First-principles data

Formula & Space group & System & Theory & Remark & Result \\
\hline
RuFeSe4 & P2/m, monoclinic & - & LDA & doubtful: the gap is so narrow that the bands may be inverted & direction-averaged hole mass mh (harmonic mean) 0.757 m_0 \\
MgHgTe2 & R-3m, rhombohedral & - & r²SCAN & - & atomic volume 27.7 A^3/atom \\
GaAlSb2 & P3m1, trigonal & - & HSE06@PBE & - & calculated Eg^dir 0.713 eV \\
W3MoS2Se6 & P3m1, trigonal & -1.2% [11-20] uniaxial strain & PBE+D3(BJ) & - & atomic volume 19.0 A^3/atom \\